DFT results

According to HSE06 + SOC, electrons in BiAsTe3 (P21/m) has a Seebeck coefficient at 600 K (doping 1e+18 per cm³) of -162 μV/K, a Seebeck coefficient at 600 K (doping 1e+19 per cm³) of -336 μV/K, a Seebeck coefficient at 600 K (doping 1e+20 per cm³) of -189 μV/K and a Seebeck coefficient at 600 K (doping 1e+21 per cm³) of -42 μV/K.
At the r2SCAN + SOC level, electron transport in monoclinic C6H6AgBF4N4 (Pc, #7) shows a Seebeck coefficient at 600 K (doping 1e+18 per cm³) of -737 μV/K, a Seebeck coefficient at 600 K (doping 1e+19 per cm³) of -539 μV/K, a Seebeck coefficient at 600 K (doping 1e+20 per cm³) of -340 μV/K and a Seebeck coefficient at 600 K (doping 1e+21 per cm³) of -144 μV/K.
According to r2SCAN + SOC, electron transport in tetragonal F2 Na2 O8 Si1 U2 (I41/amd, #141) (remark: The electrons are so heavy that they may hop rather than move in bands, which the calculation assumes) has a Seebeck coefficient at 600 K (doping 1e+18 per cm³) of -845 μV/K, a Seebeck coefficient at 600 K (doping 1e+19 per cm³) of -646 μV/K, a Seebeck coefficient at 600 K (doping 1e+20 per cm³) of -448 μV/K and a Seebeck coefficient at 600 K (doping 1e+21 per cm³) of -246 μV/K.
At the r2SCAN + SOC level, electron transport in monoclinic F1 O4 Sb3 (P21/c, #14) shows a Seebeck coefficient at 600 K (doping 1e+18 per cm³) of -663 μV/K, a Seebeck coefficient at 600 K (doping 1e+19 per cm³) of -465 μV/K, a Seebeck coefficient at 600 K (doping 1e+20 per cm³) of -268 μV/K and a Seebeck coefficient at 600 K (doping 1e+21 per cm³) of -103 μV/K.
At the HSE06 + SOC level, valence-band holes in monoclinic Ba2 Ga2 Mg1 P4 (C2/m, #12) shows a Seebeck coefficient at 600 K (doping 1e+18 per cm³) of 681 μV/K, a Seebeck coefficient at 600 K (doping 1e+19 per cm³) of 485 μV/K, a Seebeck coefficient at 600 K (doping 1e+20 per cm³) of 287 μV/K and a Seebeck coefficient at 600 K (doping 1e+21 per cm³) of 100 μV/K.
At the HSE06 + SOC level, holes in Ba3SrMo4O16 (P1) (remark: The holes are so heavy that they may hop rather than move in bands, which the calculation assumes) shows a Seebeck coefficient at 600 K (doping 1e+18 per cm³) of 810 μV/K, a Seebeck coefficient at 600 K (doping 1e+19 per cm³) of 612 μV/K, a Seebeck coefficient at 600 K (doping 1e+20 per cm³) of 414 μV/K and a Seebeck coefficient at 600 K (doping 1e+21 per cm³) of 216 μV/K.
According to HSE06 + SOC, electron transport in triclinic O12 P1 Rb1 S2 Sb2 (P-1, #2) has a Seebeck coefficient at 600 K (doping 1e+18 per cm³) of -674 μV/K, a Seebeck coefficient at 600 K (doping 1e+19 per cm³) of -475 μV/K, a Seebeck coefficient at 600 K (doping 1e+20 per cm³) of -279 μV/K and a Seebeck coefficient at 600 K (doping 1e+21 per cm³) of -105 μV/K.
At the r2SCAN + SOC level, electron transport in monoclinic titanium oxide sulfate (C2/c, #15) shows a Seebeck coefficient at 600 K (doping 1e+18 per cm³) of -795 μV/K, a Seebeck coefficient at 600 K (doping 1e+19 per cm³) of -597 μV/K, a Seebeck coefficient at 600 K (doping 1e+20 per cm³) of -398 μV/K and a Seebeck coefficient at 600 K (doping 1e+21 per cm³) of -198 μV/K.
At the HSE06 + SOC level, holes in cinnabar-type HgSe (P3221) shows a Seebeck coefficient at 600 K (doping 1e+18 per cm³) of 692 μV/K, a Seebeck coefficient at 600 K (doping 1e+19 per cm³) of 494 μV/K, a Seebeck coefficient at 600 K (doping 1e+20 per cm³) of 296 μV/K and a Seebeck coefficient at 600 K (doping 1e+21 per cm³) of 114 μV/K.
According to r2SCAN + SOC, electron transport in tetragonal Ga4 Sb2 Sn1 Te1 (I-42m, #121) (remark: The undoped crystal's own electrons and holes change the coefficient by 10 μV/K or more up to 10¹⁸ per cm³ at 600 K and up to 10¹⁹ at 900 K, and the second set's often at heavier doping and lower temperature too. Those values hang on the gap, and on giving electrons and holes the same relaxation time. r2SCAN usually makes a gap too narrow. HSE06 gives these bands a gap of 0.63 eV) has a Seebeck coefficient at 600 K (doping 1e+18 per cm³) of -286 μV/K, a Seebeck coefficient at 600 K (doping 1e+19 per cm³) of -229 μV/K and a Seebeck coefficient at 600 K (doping 1e+20 per cm³) of -140 μV/K.
According to r2SCAN + SOC, valence-band holes in rhombohedral Ba2 Cl1 Cu1 O2 (R-3m, #166) (remark: The holes are so heavy that they may hop rather than move in bands, which the calculation assumes) has a Seebeck coefficient at 600 K (doping 1e+18 per cm³) of 868 μV/K, a Seebeck coefficient at 600 K (doping 1e+19 per cm³) of 669 μV/K, a Seebeck coefficient at 600 K (doping 1e+20 per cm³) of 471 μV/K and a Seebeck coefficient at 600 K (doping 1e+21 per cm³) of 270 μV/K.
At the r2SCAN + SOC level, valence-band holes in orthorhombic sodium trichloride (Pnma, #62) (remark: The holes are so heavy that they may hop rather than move in bands, which the calculation assumes) shows a Seebeck coefficient at 600 K (doping 1e+18 per cm³) of 832 μV/K, a Seebeck coefficient at 600 K (doping 1e+19 per cm³) of 634 μV/K, a Seebeck coefficient at 600 K (doping 1e+20 per cm³) of 435 μV/K and a Seebeck coefficient at 600 K (doping 1e+21 per cm³) of 241 μV/K.
At the HSE06 + SOC level, holes in Ge3SeS2 (P21/m) shows a Seebeck coefficient at 600 K (doping 1e+18 per cm³) of 562 μV/K, a Seebeck coefficient at 600 K (doping 1e+19 per cm³) of 365 μV/K, a Seebeck coefficient at 600 K (doping 1e+20 per cm³) of 179 μV/K and a Seebeck coefficient at 600 K (doping 1e+21 per cm³) of 57 μV/K.
At the r2SCAN + SOC level, electron transport in rhombohedral Ba3 In1 S6 Y1 (R-3c, #167) shows a Seebeck coefficient at 600 K (doping 1e+18 per cm³) of -649 μV/K, a Seebeck coefficient at 600 K (doping 1e+19 per cm³) of -452 μV/K, a Seebeck coefficient at 600 K (doping 1e+20 per cm³) of -269 μV/K and a Seebeck coefficient at 600 K (doping 1e+21 per cm³) of -120 μV/K.
According to r2SCAN + SOC, holes in TbAuSn (P63mc) (remark: The undoped crystal's own electrons and holes change the coefficient by 10 μV/K or more up to 10²⁰ per cm³ at 300 K, up to 10²⁰ at 600 K and up to 10²⁰ at 900 K, and the second set's often at heavier doping and lower temperature too. Those values, of which some even have their sign reversed, hang on the overlap, and on giving electrons and holes the same relaxation time. r2SCAN can close a real gap. In the DFT code and without spin-orbit coupling, HSE06 gives these bands no gap) has a Seebeck coefficient at 600 K (doping 1e+18 per cm³) of -21 μV/K, a Seebeck coefficient at 600 K (doping 1e+19 per cm³) of -20 μV/K, a Seebeck coefficient at 600 K (doping 1e+20 per cm³) of -13 μV/K and a Seebeck coefficient at 600 K (doping 1e+21 per cm³) of 10 μV/K.
At the HSE06 + SOC level, electron transport in orthorhombic B4 Re1 Th1 (Cmmm, #65) shows a Seebeck coefficient at 600 K (doping 1e+18 per cm³) of -8 μV/K, a Seebeck coefficient at 600 K (doping 1e+19 per cm³) of -8 μV/K, a Seebeck coefficient at 600 K (doping 1e+20 per cm³) of -8 μV/K and a Seebeck coefficient at 600 K (doping 1e+21 per cm³) of -7 μV/K.